Calculated properties

Q: What does r²SCAN give for the V_Mo–H complex in Mo3Si (space group #223) (H next to 3 Mo and 1 Si)?
A: The nearest H–Mo separation is 1.87 Å, the nearest H–Si separation is 2.39 Å and the distance from H to the nearest ideal Mo lattice site (vacant) is 1.37 Å.